rhombohedral CrSiTe<sub>3</sub> (space group R-3) by rVV10 -> E<sub>form</sub> -0.12 eV/atom
cubic CGa<sub>2</sub>Sc<sub>6</sub> (space group Fm-3m) by LDA (remark: doubtful: the average over energy may be far from the value at the Fermi level itself, and can even change the other way) -> density of states within about 0.2 eV of the Fermi energy 0.729 states/eV per atom